First-principles data

- orthorhombic NO₂F (#63), (101)-oriented surface: r2SCAN+rVV10 surface formation energy 0.12 J m⁻²